- BC8 Si, (001) surface, hydrogen-terminated film, 6.7 Å thick: rev-vdW-DF2 (remark: doubtful: it includes the strain energy of another functional's geometry) E_surf with the bulk solid and H2 molecules as reference states 0.206 J m-2